Computed values

crystal & space group & theory & bulk elastic modulus [GPa] \\
\hline
NiAu$_{3}$ & P4/mmm & r2SCAN+rVV10 & 174 \\